* Cd₆SSe₅ (R3, No. 146), neutral Vac_Cd (site 4 of 4), supercell size: 24 atoms, reference: pure elements: DFT-LDA (remark: doubtful: it includes the strain energy of another functional's geometry) E_form 3.75 eV
* AlGa3As3Sb (Pmm2): rSCAN (remark: doubtful) electron band mass 0.15 m_e